Relaxed structures from a DFT study of these cases:
- a regular Si-Si bond with added H and F near the interface of Si4O5N2 on Si(001)
- a regular Si-Si bond near the interface of Si4O5N2 on Si(001)

They can include metastable forms and reference structures, such as a clean host or a free molecule. Learned potentials proposed many of the starting structures, and made any amorphous part.

A periodic cell (FH7N22O54Si154), relaxed in r2SCAN:
238
Lattice="11.5491 0 0 0 11.5491 0 -0.5436 -0.5228 28.8671" pbc="T T T"
O 10.912 7.292 0.167
O 3.305 11.329 0.322
O 0.397 11.356 0.298
Si 10.302 11.418 0.5
Si 9.297 3.842 0.565
O 5.146 6.024 0.59
Si 4.947 11.253 0.624
Si 2.195 3.56 0.66
Si 4.57 7.536 0.651
Si 5.194 3.281 0.828
Si 9.467 7.451 1.006
Si 2.271 7.592 1.011
Si 1.847 11.356 1.118
Si 9.561 1.79 1.809
O 5.552 8.072 1.837
Si 5.471 5.237 2.034
Si 1.792 5.531 2.018
Si 9.553 9.583 1.96
Si 5.487 1.456 2.136
Si 1.838 1.829 2.235
Si 9.379 5.516 2.224
Si 5.534 9.664 2.283
Si 1.818 9.427 2.375
Si 7.585 1.723 3.262
Si 11.353 1.862 3.41
Si 7.39 5.607 3.411
Si 11.404 5.563 3.422
Si 7.616 9.657 3.386
Si 3.648 5.565 3.5
Si 11.34 9.46 3.511
Si 3.698 1.727 3.631
Si 3.688 9.571 3.736
Si 7.496 3.655 4.73
Si 7.499 7.613 4.697
Si 7.583 -0.062 4.817
Si 11.357 7.502 4.805
Si 11.363 11.452 4.781
Si 3.698 3.692 4.91
Si 11.38 3.709 4.854
Si 3.697 7.517 4.867
Si 3.643 11.451 5.052
Si 9.409 7.537 6.127
Si 9.478 -0.101 6.19
Si 1.746 3.69 6.232
Si 5.642 3.682 6.208
Si 9.416 3.71 6.155
Si 1.735 7.54 6.181
Si 5.639 7.562 6.175
Si 5.659 11.434 6.222
Si 1.667 -0.108 6.253
Si 5.647 5.637 7.545
Si 9.421 5.638 7.533
Si 1.71 9.479 7.531
Si 5.618 9.484 7.545
Si 9.447 9.48 7.502
Si 1.725 1.79 7.608
Si 5.625 1.782 7.587
Si 9.458 1.804 7.561
Si 1.745 5.636 7.573
Si 3.68 1.767 8.917
Si 7.54 1.784 8.93
Si 3.699 5.645 8.911
Si 7.534 5.645 8.937
Si 11.355 5.643 8.921
Si 3.65 9.502 8.866
Si 7.541 9.489 8.897
Si 11.358 9.49 8.899
Si 11.365 1.792 8.953
Si -0.174 -0.152 10.301
Si 3.662 -0.158 10.273
Si 7.524 -0.146 10.279
Si -0.173 3.709 10.29
Si 3.687 3.692 10.258
Si 7.529 3.707 10.27
Si -0.172 7.596 10.273
Si 3.661 7.605 10.254
Si 7.534 7.587 10.28
Si 5.583 -0.147 11.63
Si 9.44 -0.137 11.646
Si 1.772 3.674 11.632
Si 5.606 3.704 11.62
Si 9.442 3.676 11.619
Si 9.466 7.617 11.632
Si 5.584 7.667 11.61
Si 1.766 -0.162 11.675
Si 1.749 7.574 11.658
Si 9.507 5.635 12.871
Si 5.538 5.704 12.858
Si 1.75 1.766 13.044
Si 5.587 1.765 12.986
Si 9.422 1.77 13.021
Si 1.761 5.6 12.968
Si 9.429 9.527 13.046
Si 1.804 9.479 13.08
Si 5.63 9.55 13.085
Si 7.524 5.779 14.046
Si -0.179 5.46 14.297
Si 3.688 5.665 14.325
Si -0.212 1.711 14.386
Si 7.482 1.727 14.382
Si 3.704 1.805 14.391
Si -0.185 9.479 14.363
Si 3.744 9.496 14.501
Si 7.555 9.632 14.514
Si 7.334 3.863 15.29
Si -0.175 7.436 15.513
Si 7.529 7.549 15.594
Si 3.653 3.76 15.719
Si -0.194 -0.181 15.796
Si 3.725 -0.061 15.811
Si 11.247 3.566 15.806
Si 3.803 7.496 15.833
Si 7.612 -0.016 16.066
Si 9.059 3.854 16.764
Si 5.63 4.435 16.808
Si 9.475 7.087 16.794
Si 1.698 7.759 16.848
F 1.782 9.4 16.898
Si 1.734 0.272 17.014
H 1.708 1.774 17.017
Si 1.704 4.05 17.022
Si 5.797 6.787 16.959
H 1.614 5.551 17.08
Si 5.563 -0.046 17.315
N 9.314 5.422 17.423
Si 9.679 -0.035 17.483
O 8.297 2.753 17.792
O 5.336 10.095 18.201
O 6.037 3.939 18.356
O 1.385 7.546 18.424
N 9.784 7.628 18.426
N 5.645 1.327 18.45
O 6.292 6.961 18.515
O 9.49 10.224 18.456
O 10.237 1.113 18.552
Si 6.895 2.584 18.624
O 1.997 3.608 18.572
Si 9.727 6 18.964
Si 1.833 -0.067 19.352
Si 9.391 8.932 19.428
O 11.148 5.44 19.495
N 3.548 -0.128 19.624
O 3.408 8.641 19.592
Si 4.416 9.919 19.557
Si 4.535 1.291 19.815
Si 1.81 8.315 19.784
Si 7.148 7.049 19.894
N 1.034 1.453 19.996
N 7.802 8.656 20.012
N 1.176 9.958 20.044
Si 10.858 1.303 20.06
O 7.4 2.306 20.127
Si 1.919 2.994 20.071
N 8.495 5.913 20.13
N 3.482 2.49 20.607
O 7.565 -0.318 20.807
O 1.353 7.098 20.841
O 10.367 9.006 20.775
O 5.414 9.69 20.809
O 10.585 -0.032 20.922
O 10.139 2.486 20.913
Si 0.45 5.682 20.863
H 6.152 6.823 20.941
O 1.329 4.268 20.992
Si 7.017 9.73 21.07
Si 7.05 1.163 21.248
Si -0.104 10.176 21.184
N 5.371 1.124 21.363
Si 9.005 5.625 21.742
H 2.922 0.476 22.117
Si 3.885 1.579 22.099
N 10.735 5.832 22.056
O 8.596 4.139 22.231
Si 9.241 2.662 22.277
O 7.997 1.628 22.473
O 8.092 6.679 22.568
O 7.315 9.257 22.605
O 0.553 10.359 22.667
Si 7.225 7.806 23.324
O 5.636 7.422 23.372
O 10.168 2.459 23.575
O 3.945 2.038 23.663
Si 10.949 6.147 23.736
H 1.235 4.703 23.758
O 10.79 7.734 24.079
Si 1.005 10.883 24.162
H 7.066 4.377 24.346
N 0.855 5.453 24.321
O 3.222 8.091 24.339
O 2.509 -0.073 24.388
O 9.637 5.522 24.48
O 0.045 0.549 24.61
Si 4.701 7.512 24.692
Si 3.576 1.034 24.931
Si 10.489 1.669 24.944
N 7.829 7.745 24.928
N 0.871 9.48 25.128
N 7.099 4.95 25.178
Si 8.375 6.082 25.331
Si 10.898 8.75 25.346
O 4.913 0.268 25.43
O 4.591 6.029 25.381
O 9.784 9.914 25.431
Si 2.191 8.502 25.546
O 9.211 0.926 25.608
N 5.373 8.622 25.823
O 11.021 2.778 25.981
Si 1.345 5.548 25.973
Si 7.054 8.833 26.038
N 7.271 10.555 26.025
O 3.025 1.947 26.148
Si 5.723 5.146 26.174
O 1.806 7.077 26.221
Si 8.899 11.017 26.243
O 2.472 4.468 26.404
Si 5.933 -0.079 26.659
O 10.874 7.914 26.725
O 2.953 9.382 26.657
N 5.091 3.672 26.798
Si 3.398 3.286 27.022
N 0 5.255 27.016
N 8.861 6.156 26.955
Si 4.449 9.106 27.173
O 6.492 1.3 27.305
Si -0.395 3.613 27.351
O 6.285 6.038 27.422
Si 10.453 6.51 27.431
O 7.447 8.385 27.558
O 9.224 11.01 27.836
Si 6.076 2.754 27.93
N 5.098 10.541 27.884
Si 7.617 6.8 27.956
O 0.719 2.832 28.21
O 4.371 7.891 28.221
O 9.879 3.584 28.309
O 7.424 3.454 28.483
H 1.205 7.316 28.524
N 3.188 2.987 28.737

A periodic cell (FH7N22O54Si154, charge +2), relaxed in r2SCAN:
238
Lattice="11.5491 0 0 0 11.5491 0 -0.5436 -0.5228 28.8671" pbc="T T T"
O 10.916 7.298 0.167
O 0.403 11.35 0.296
O 3.312 11.325 0.32
Si 10.309 11.419 0.492
Si 9.303 3.847 0.58
O 5.165 6.023 0.591
Si 4.952 11.249 0.629
Si 2.205 3.555 0.651
Si 4.58 7.531 0.653
Si 5.212 3.285 0.83
Si 9.47 7.446 1.005
Si 2.278 7.587 1.006
Si 1.853 11.35 1.114
Si 9.563 1.787 1.808
O 5.552 8.068 1.847
Si 5.479 5.237 2.038
Si 1.791 5.525 2.009
Si 9.551 9.582 1.952
Si 5.491 1.455 2.136
Si 1.84 1.824 2.228
Si 9.374 5.518 2.236
Si 5.534 9.661 2.289
Si 1.821 9.421 2.371
Si 7.587 1.719 3.26
Si 11.355 1.858 3.406
Si 7.388 5.609 3.42
Si 11.406 5.559 3.418
Si 7.618 9.654 3.385
Si 3.645 5.559 3.494
Si 11.339 9.455 3.504
Si 3.699 1.723 3.626
Si 3.686 9.566 3.737
Si 7.495 3.65 4.727
Si 7.496 7.614 4.699
Si 7.581 -0.066 4.815
Si 11.378 3.704 4.849
Si 11.355 7.497 4.8
Si 11.361 11.447 4.777
Si 3.695 3.688 4.904
Si 3.694 7.51 4.863
Si 3.639 11.448 5.048
Si 9.407 7.53 6.122
Si 1.663 -0.113 6.248
Si 9.475 -0.107 6.188
Si 1.743 3.685 6.226
Si 5.639 3.675 6.203
Si 9.413 3.704 6.151
Si 1.732 7.533 6.175
Si 5.635 7.555 6.173
Si 5.656 11.426 6.217
Si 5.643 5.628 7.541
Si 9.415 5.631 7.529
Si 1.705 9.472 7.524
Si 5.612 9.476 7.541
Si 9.442 9.471 7.496
Si 1.719 1.785 7.603
Si 5.619 1.774 7.58
Si 9.45 1.8 7.558
Si 1.74 5.63 7.567
Si 3.675 1.761 8.909
Si 7.53 1.774 8.927
Si 11.357 1.786 8.946
Si 3.693 5.636 8.904
Si 7.528 5.633 8.937
Si 11.349 5.635 8.913
Si 3.644 9.494 8.859
Si 7.536 9.473 8.892
Si 11.352 9.482 8.89
Si 3.656 7.596 10.246
Si -0.184 -0.16 10.288
Si 3.656 -0.165 10.261
Si 7.52 -0.163 10.269
Si -0.183 3.704 10.282
Si 3.682 3.684 10.253
Si 7.514 3.694 10.271
Si -0.181 7.587 10.263
Si 7.523 7.572 10.283
Si 5.578 -0.163 11.614
Si 9.433 -0.156 11.638
Si 1.763 3.665 11.621
Si 5.591 3.699 11.631
Si 9.432 3.654 11.611
Si 1.741 7.563 11.644
Si 9.461 7.599 11.628
Si 5.569 7.653 11.615
Si 1.755 -0.166 11.657
Si 9.481 5.611 12.862
Si 5.508 5.699 12.882
Si 5.591 1.741 12.971
Si 9.412 1.748 13.015
Si 1.74 1.757 13.031
Si 1.75 5.59 12.957
Si 9.418 9.51 13.042
Si 1.798 9.474 13.054
Si 5.623 9.545 13.081
Si 7.508 5.784 14.053
Si -0.195 5.431 14.271
Si -0.179 9.46 14.343
Si -0.216 1.681 14.379
Si 7.478 1.727 14.378
Si 3.701 1.784 14.36
Si 3.643 5.684 14.356
Si 3.721 9.51 14.481
Si 7.547 9.649 14.51
Si 7.305 3.864 15.283
Si -0.188 7.415 15.474
Si 7.466 7.575 15.596
Si 3.682 3.728 15.706
Si -0.207 -0.23 15.805
Si 3.746 -0.072 15.811
Si 11.201 3.547 15.8
Si 3.766 7.566 15.853
Si 7.617 -0.002 16.065
Si 9.427 7.055 16.711
Si 9.02 3.849 16.759
Si 5.624 4.436 16.834
Si 1.667 7.301 16.858
Si 1.74 0.109 17.03
H 1.69 1.716 16.954
Si 1.729 3.44 16.982
Si 5.751 6.793 16.979
Si 5.582 -0.023 17.32
N 9.261 5.444 17.42
Si 9.675 -0.035 17.49
F 1.735 5.779 17.455
O 8.303 2.761 17.809
O 1.228 8.183 18.179
O 5.362 10.113 18.194
H 10.935 7.854 18.325
O 6.051 3.957 18.378
N 5.647 1.347 18.455
O 6.278 6.962 18.526
N 9.931 7.647 18.452
O 9.508 10.206 18.463
O 10.256 1.107 18.551
Si 6.899 2.592 18.64
O 2.026 3.511 18.567
Si 9.713 5.93 18.963
Si 1.849 -0.03 19.424
O 11.146 5.396 19.442
O 3.391 8.674 19.507
Si 9.368 8.985 19.503
Si 4.427 9.936 19.533
N 3.565 -0.107 19.615
Si 1.786 8.456 19.7
Si 4.557 1.306 19.838
Si 7.117 7.029 19.915
N 1.038 1.461 20.016
N 7.793 8.638 20.001
Si 10.852 1.321 20.069
O 7.417 2.304 20.131
Si 1.947 2.985 20.109
N 8.502 5.933 20.117
N 1.188 10.042 20.133
N 3.501 2.488 20.64
O 1.333 7.111 20.563
O 7.566 -0.327 20.783
Si 0.458 5.691 20.806
O 10.384 9.04 20.795
O 5.404 9.666 20.788
O 10.553 -0.003 20.937
O 10.156 2.523 20.898
O 1.359 4.301 20.947
H 6.127 6.798 20.96
Si 7.002 9.731 21.072
Si 7.075 1.16 21.255
Si -0.112 10.235 21.255
N 5.396 1.119 21.372
Si 9.032 5.655 21.753
N 10.773 5.88 22.016
H 2.961 0.457 22.126
Si 3.917 1.567 22.135
O 8.627 4.16 22.208
Si 9.268 2.68 22.282
O 8.035 1.629 22.462
O 8.099 6.727 22.515
O 7.319 9.267 22.591
O 0.519 10.418 22.725
Si 7.231 7.819 23.333
O 5.646 7.435 23.363
O 10.203 2.464 23.565
O 3.975 2.037 23.682
Si 10.982 6.173 23.727
H 1.159 4.623 23.81
O 10.836 7.757 24.065
Si 1.014 10.919 24.228
H 7.081 4.371 24.335
N 0.872 5.456 24.309
O 3.236 8.104 24.335
O 2.527 -0.057 24.396
O 9.636 5.551 24.41
O 0.075 0.595 24.677
Si 4.712 7.514 24.693
N 7.852 7.751 24.918
Si 3.597 1.037 24.962
Si 10.484 1.694 24.966
N 7.114 4.956 25.157
N 0.888 9.498 25.151
Si 8.392 6.082 25.32
O 4.929 0.263 25.441
O 4.606 6.025 25.363
Si 10.915 8.765 25.352
O 9.8 9.929 25.412
O 9.198 0.932 25.581
Si 2.212 8.513 25.551
N 5.392 8.615 25.825
O 10.964 2.826 25.993
Si 1.361 5.553 25.975
Si 7.072 8.832 26.042
N 7.283 10.552 26.023
O 3.035 1.954 26.161
Si 5.738 5.143 26.163
O 1.812 7.085 26.203
Si 8.908 11.024 26.235
O 2.49 4.474 26.394
Si 5.95 -0.083 26.674
O 10.877 7.92 26.719
O 2.978 9.385 26.66
N 5.109 3.671 26.793
N 8.884 6.146 26.938
Si 3.414 3.296 27.029
N 0.021 5.268 27.02
Si 4.471 9.099 27.181
O 6.507 1.298 27.311
Si -0.385 3.633 27.373
O 6.303 6.038 27.404
Si 10.468 6.516 27.433
O 7.477 8.376 27.552
O 9.244 11.024 27.823
Si 6.097 2.757 27.93
Si 7.637 6.787 27.946
N 5.119 10.533 27.894
O 0.747 2.828 28.184
O 4.388 7.882 28.221
O 9.925 3.627 28.376
O 7.457 3.453 28.46
H 1.214 7.317 28.519
N 3.205 2.995 28.741

A periodic cell (FH7N22O54Si154, charge +2), relaxed in r2SCAN:
238
Lattice="11.5491 0 0 0 11.5491 0 -0.5436 -0.5228 28.8671" pbc="T T T"
O 10.917 7.295 0.169
O 0.4 11.355 0.325
O 3.314 11.335 0.353
Si 10.302 11.425 0.489
Si 2.205 3.554 0.64
Si 9.301 3.851 0.568
O 5.16 6.023 0.602
Si 4.96 11.261 0.617
Si 4.587 7.537 0.651
Si 5.21 3.281 0.813
Si 9.469 7.448 0.992
Si 2.281 7.591 1.001
Si 1.851 11.357 1.126
Si 9.561 1.796 1.82
O 5.561 8.078 1.845
Si 5.48 5.235 2.04
Si 1.797 5.53 2.021
Si 9.546 9.581 1.961
Si 5.501 1.465 2.146
Si 1.838 1.839 2.248
Si 9.379 5.524 2.234
Si 5.538 9.663 2.301
Si 1.82 9.412 2.385
Si 7.593 1.726 3.27
Si 11.353 1.867 3.412
Si 7.395 5.608 3.419
Si 11.407 5.561 3.417
Si 7.621 9.663 3.398
Si 3.649 5.555 3.496
Si 11.334 9.47 3.507
Si 3.706 1.726 3.626
Si 3.683 9.568 3.743
Si 7.502 3.66 4.74
Si 7.503 7.617 4.705
Si 7.59 -0.059 4.83
Si 11.365 7.504 4.806
Si 11.367 11.453 4.793
Si 3.699 3.692 4.918
Si 11.382 3.715 4.863
Si 3.704 7.506 4.873
Si 3.649 11.447 5.06
Si 9.414 7.542 6.124
Si 5.665 -0.11 6.228
Si 9.48 -0.093 6.2
Si 1.749 3.692 6.233
Si 5.645 3.685 6.207
Si 9.421 3.714 6.159
Si 1.74 7.543 6.179
Si 5.644 7.563 6.177
Si 1.671 -0.102 6.258
Si 5.645 5.636 7.546
Si 9.43 5.643 7.532
Si 1.722 9.479 7.535
Si 5.622 9.486 7.546
Si 9.456 9.482 7.502
Si 1.73 1.796 7.614
Si 5.624 1.79 7.589
Si 9.463 1.814 7.568
Si 1.749 5.638 7.573
Si 3.684 1.774 8.92
Si 7.539 1.796 8.925
Si 3.701 5.649 8.911
Si 7.538 5.648 8.93
Si 11.36 5.65 8.919
Si 3.66 9.504 8.87
Si 7.545 9.49 8.893
Si 11.362 9.495 8.895
Si 11.369 1.799 8.954
Si 3.668 -0.151 10.269
Si -0.165 -0.146 10.29
Si 7.527 -0.135 10.258
Si -0.165 3.718 10.288
Si 3.687 3.699 10.259
Si 7.53 3.715 10.27
Si -0.162 7.599 10.268
Si 3.665 7.604 10.254
Si 7.535 7.584 10.269
Si 5.594 -0.141 11.618
Si 9.438 -0.124 11.62
Si 1.775 3.683 11.638
Si 5.606 3.714 11.625
Si 9.448 3.683 11.616
Si 9.467 7.619 11.619
Si 5.591 7.665 11.609
Si 1.769 -0.155 11.668
Si 1.753 7.581 11.661
Si 9.519 5.643 12.867
Si 5.523 5.71 12.869
Si 1.756 1.767 13.036
Si 5.594 1.767 12.977
Si 9.431 1.771 13.007
Si 1.765 5.61 12.97
Si 9.412 9.542 13.005
Si 1.809 9.49 13.072
Si 5.641 9.556 13.063
Si 7.529 5.79 14.043
Si -0.171 5.468 14.312
Si -0.212 9.486 14.32
Si -0.205 1.699 14.384
Si 7.494 1.732 14.377
Si 3.708 1.793 14.387
Si 3.676 5.681 14.355
Si 3.761 9.502 14.481
Si 7.559 9.642 14.504
Si 7.337 3.87 15.275
Si -0.167 7.472 15.483
Si 7.531 7.562 15.582
Si 3.683 3.743 15.71
Si -0.194 -0.206 15.781
Si 3.739 -0.078 15.808
Si -0.295 3.553 15.797
Si 3.788 7.54 15.844
Si 7.622 -0.007 16.057
H 1.753 9.515 16.609
Si 9.066 3.86 16.76
Si 5.647 4.448 16.81
Si 9.488 7.101 16.789
Si 1.68 8.023 16.776
Si 1.737 0.174 17.021
H 1.695 1.69 16.997
Si 1.734 3.931 17.035
Si 5.795 6.81 16.962
F 1.624 5.539 17.215
Si 5.576 -0.034 17.322
N 9.32 5.431 17.398
Si 9.694 -0.034 17.487
O 8.307 2.759 17.778
O 5.357 10.104 18.194
O 6.06 3.952 18.348
O 1.292 7.851 18.342
N 5.656 1.341 18.445
N 9.778 7.632 18.418
O 9.497 10.224 18.448
O 10.26 1.118 18.54
O 6.311 6.972 18.506
Si 6.91 2.591 18.625
O 2.051 3.489 18.558
Si 9.726 6.002 18.953
Si 1.849 -0.07 19.398
Si 9.401 8.935 19.431
O 11.148 5.433 19.466
N 3.57 -0.115 19.61
O 3.413 8.661 19.565
Si 4.434 9.927 19.552
Si 4.554 1.301 19.825
Si 1.808 8.374 19.77
Si 7.158 7.053 19.896
N 1.045 1.437 20.01
N 7.814 8.658 20.014
Si 10.865 1.304 20.062
O 7.424 2.307 20.119
Si 1.938 2.969 20.09
N 8.501 5.911 20.121
N 1.206 9.999 20.125
N 3.497 2.481 20.633
O 1.374 7.088 20.742
O 7.584 -0.317 20.8
Si 0.461 5.684 20.824
O 10.387 9.013 20.767
O 5.427 9.694 20.803
O 10.565 -0.025 20.92
O 10.158 2.5 20.9
H 6.153 6.824 20.933
O 1.341 4.27 20.952
Si 7.03 9.735 21.072
Si 7.077 1.165 21.247
Si -0.114 10.197 21.217
N 5.399 1.128 21.363
Si 9.025 5.631 21.734
N 10.761 5.846 22.035
H 2.97 0.446 22.128
Si 3.916 1.565 22.115
O 8.625 4.146 22.231
Si 9.268 2.668 22.273
O 8.025 1.633 22.467
O 8.11 6.687 22.557
O 7.327 9.263 22.606
O 0.503 10.389 22.712
Si 7.239 7.808 23.319
O 5.65 7.425 23.371
O 10.202 2.449 23.564
O 3.966 2.029 23.676
H 1.279 4.73 23.749
Si 10.971 6.153 23.722
O 10.81 7.739 24.074
Si 1.004 10.896 24.195
H 7.076 4.382 24.333
N 0.871 5.458 24.321
O 3.232 8.097 24.346
O 2.518 -0.076 24.395
O 9.659 5.527 24.467
O 0.07 0.568 24.679
Si 4.712 7.513 24.686
Si 3.586 1.026 24.937
N 7.845 7.743 24.924
Si 10.489 1.679 24.95
N 0.881 9.484 25.147
N 7.116 4.947 25.17
Si 8.393 6.079 25.318
Si 10.909 8.751 25.343
O 4.919 0.258 25.443
O 4.603 6.029 25.376
O 9.795 9.917 25.429
O 9.202 0.931 25.595
Si 2.203 8.505 25.554
N 5.387 8.618 25.826
O 10.976 2.803 25.993
Si 1.359 5.554 25.971
Si 7.07 8.827 26.034
N 7.282 10.55 26.031
O 3.036 1.941 26.156
Si 5.738 5.147 26.16
O 1.821 7.08 26.234
Si 8.909 11.021 26.23
O 2.484 4.472 26.409
Si 5.949 -0.084 26.659
O 10.877 7.918 26.727
O 2.966 9.382 26.672
N 5.104 3.671 26.794
N 8.874 6.145 26.95
Si 3.412 3.286 27.007
N 0.018 5.264 27.024
Si 4.464 9.102 27.171
O 6.507 1.294 27.313
Si -0.39 3.628 27.355
O 6.292 6.029 27.423
Si 10.461 6.514 27.426
O 7.461 8.379 27.557
O 9.241 11.026 27.83
Si 6.094 2.754 27.912
Si 7.626 6.792 27.939
N 5.112 10.538 27.893
O 0.731 2.827 28.197
O 4.392 7.898 28.233
O 9.918 3.614 28.364
O 7.443 3.451 28.474
H 1.208 7.329 28.522
N 3.202 2.985 28.737

A periodic cell (FH7N22O54Si154), relaxed in r2SCAN:
238
Lattice="11.5491 0 0 0 11.5491 0 -0.5436 -0.5228 28.8671" pbc="T T T"
O 10.91 7.301 0.16
O 0.395 11.344 0.294
O 3.306 11.319 0.322
Si 10.3 11.417 0.49
Si 2.197 3.554 0.636
Si 9.297 3.848 0.577
O 5.155 6.022 0.588
Si 4.574 7.532 0.649
Si 4.948 11.251 0.623
Si 5.203 3.285 0.818
Si 9.465 7.446 1
Si 2.273 7.583 1.008
Si 1.846 11.345 1.114
Si 9.56 1.785 1.806
O 5.554 8.068 1.836
Si 5.472 5.233 2.034
Si 1.788 5.518 2.009
Si 9.548 9.578 1.954
Si 5.486 1.457 2.127
Si 1.836 1.824 2.219
Si 9.368 5.517 2.232
Si 5.533 9.659 2.284
Si 1.817 9.417 2.373
Si 7.583 1.713 3.259
Si 11.353 1.851 3.404
Si 11.401 5.55 3.418
Si 7.383 5.6 3.42
Si 7.615 9.646 3.387
Si 3.643 5.549 3.495
Si 11.336 9.447 3.506
Si 3.695 1.717 3.621
Si 3.687 9.558 3.735
Si 7.495 3.641 4.731
Si 7.494 7.603 4.703
Si 7.581 -0.074 4.816
Si 11.354 7.487 4.802
Si 11.362 11.439 4.776
Si 3.697 3.677 4.909
Si 11.378 3.694 4.851
Si 3.694 7.5 4.864
Si 3.641 11.441 5.046
Si 9.408 7.517 6.128
Si 1.744 3.671 6.23
Si 5.642 3.659 6.212
Si 9.415 3.69 6.156
Si 1.733 7.52 6.178
Si 5.634 7.54 6.177
Si 1.666 11.424 6.248
Si 5.657 11.415 6.22
Si 9.477 11.431 6.188
Si 5.647 5.612 7.549
Si 9.42 5.616 7.536
Si 1.707 9.46 7.526
Si 5.613 9.462 7.542
Si 9.447 9.46 7.499
Si 1.723 1.769 7.607
Si 5.628 1.756 7.595
Si 9.457 1.784 7.563
Si 1.744 5.615 7.573
Si 3.678 1.739 8.918
Si 7.545 1.75 8.942
Si 3.696 5.617 8.912
Si 7.535 5.613 8.946
Si 11.354 5.617 8.923
Si 3.646 9.476 8.863
Si 7.538 9.458 8.893
Si 11.357 9.465 8.896
Si 11.364 1.767 8.954
Si -0.176 -0.18 10.299
Si -0.174 3.681 10.293
Si 3.684 3.662 10.26
Si 7.528 3.673 10.284
Si -0.172 7.57 10.273
Si 3.66 7.58 10.252
Si 7.536 7.56 10.282
Si 3.659 11.361 10.273
Si 7.532 11.359 10.287
Si 5.582 -0.176 11.626
Si 1.77 3.64 11.637
Si 9.447 3.632 11.629
Si 5.596 3.676 11.63
Si 5.583 7.643 11.607
Si 9.469 7.579 11.637
Si 1.761 -0.196 11.674
Si 9.449 -0.204 11.661
Si 1.749 7.539 11.658
Si 9.507 5.598 12.874
Si 5.527 5.685 12.859
Si 1.74 1.726 13.047
Si 5.572 1.729 12.99
Si 9.412 1.709 13.016
Si 1.753 5.565 12.972
Si 1.802 9.444 13.079
Si 5.643 9.526 13.084
Si 9.467 9.462 13.088
Si 7.519 5.766 14.037
Si -0.186 5.407 14.304
Si 3.677 5.667 14.332
Si -0.225 1.595 14.378
Si 7.471 1.71 14.377
Si 3.688 1.767 14.402
Si -0.134 9.348 14.432
Si 3.742 9.485 14.481
Si 7.566 9.617 14.516
Si 7.302 3.851 15.277
Si -0.049 7.314 15.632
Si 7.552 7.536 15.583
Si 3.648 3.742 15.708
Si 3.732 -0.111 15.827
Si 11.185 3.46 15.757
Si 3.799 7.535 15.827
Si -0.184 11.254 15.821
Si 7.617 -0.018 16.065
Si 9.032 3.848 16.743
Si 5.612 4.45 16.809
H 1.321 5.392 16.817
Si 9.502 7.08 16.778
Si 1.64 3.905 16.936
Si 5.799 6.806 16.941
H 1.714 1.64 16.988
Si 1.737 0.135 17.053
Si 1.845 7.232 17.109
Si 5.573 -0.032 17.327
N 9.278 5.414 17.402
Si 9.68 -0.042 17.484
O 8.291 2.749 17.782
O 1.276 8.387 18.142
O 5.343 10.132 18.239
F 2.57 6.318 18.276
N 5.641 1.363 18.437
O 6.044 3.969 18.353
N 9.738 7.629 18.428
O 10.251 1.121 18.534
O 1.942 3.584 18.505
O 6.286 6.989 18.501
O 9.452 10.239 18.471
Si 6.894 2.608 18.616
Si 9.664 5.995 18.944
Si 1.824 0.012 19.418
O 11.105 5.439 19.431
Si 9.368 8.943 19.434
N 3.547 -0.055 19.63
O 3.371 8.735 19.622
Si 4.406 9.982 19.585
Si 1.747 8.533 19.696
Si 4.532 1.359 19.805
Si 7.118 7.069 19.893
N 1.017 1.522 20.006
Si 1.91 3.06 20.038
N 7.782 8.672 20.033
Si 10.838 1.358 20.052
O 7.401 2.333 20.118
N 8.458 5.916 20.128
N 1.169 10.115 20.173
N 3.473 2.559 20.586
O 1.256 7.202 20.574
O 7.546 -0.285 20.819
Si 0.43 5.757 20.765
O 10.353 9.074 20.772
O 5.398 9.737 20.839
O 10.121 2.559 20.882
O 1.347 4.372 20.919
H 6.116 6.839 20.934
O 10.529 0.055 20.951
Si 7.004 9.761 21.085
Si 7.042 1.203 21.248
Si -0.164 10.268 21.237
N 5.362 1.193 21.355
Si 9.01 5.662 21.732
N 10.751 5.897 22.009
H 2.891 0.555 22.099
Si 3.873 1.642 22.087
Si 9.249 2.696 22.269
O 8.624 4.182 22.257
O 7.993 1.675 22.466
O 8.1 6.723 22.552
O 7.312 9.294 22.62
O 0.434 10.435 22.743
Si 7.229 7.835 23.323
O 5.642 7.442 23.368
O 10.194 2.438 23.548
O 3.948 2.068 23.66
H 1.283 4.769 23.718
Si 10.967 6.184 23.703
O 10.81 7.769 24.061
Si 0.987 10.927 24.21
H 7.077 4.399 24.319
N 0.862 5.479 24.303
O 3.226 8.105 24.338
O 2.508 -0.05 24.37
O 9.654 5.559 24.448
O 0.073 0.601 24.727
Si 4.706 7.522 24.686
Si 3.579 1.052 24.921
N 7.838 7.76 24.923
Si 10.468 1.697 24.956
N 0.878 9.504 25.147
N 7.114 4.963 25.158
Si 8.389 6.097 25.312
Si 10.904 8.772 25.339
O 4.909 0.275 25.422
O 4.601 6.033 25.364
O 9.789 9.936 25.419
Si 2.198 8.518 25.548
O 9.181 0.939 25.585
N 5.378 8.623 25.825
O 10.927 2.839 25.988
Si 1.351 5.564 25.96
Si 7.059 8.837 26.039
N 7.268 10.558 26.023
O 3.028 1.96 26.14
Si 5.736 5.152 26.156
O 1.811 7.092 26.217
Si 8.894 11.03 26.232
O 2.481 4.484 26.387
Si 5.929 -0.076 26.653
O 10.87 7.93 26.715
O 2.964 9.393 26.659
N 5.101 3.68 26.785
N 8.871 6.158 26.939
Si 3.405 3.3 27.009
N 0.011 5.277 27.01
Si 4.456 9.106 27.176
O 6.488 1.303 27.297
Si -0.399 3.644 27.36
O 6.293 6.039 27.409
Si 10.457 6.526 27.422
O 7.456 8.385 27.556
O 9.23 11.027 27.824
Si 6.087 2.761 27.918
Si 7.626 6.796 27.944
N 5.104 10.542 27.884
O 0.736 2.836 28.169
O 4.374 7.89 28.22
O 9.923 3.641 28.381
O 7.453 3.444 28.452
H 1.211 7.31 28.521
N 3.197 2.993 28.725
